DFT results

When AlGa2NP2 [I-4m2, no. 119] is calculated with r2SCAN meta-GGA, the effective mass of electrons is 0.20 m₀.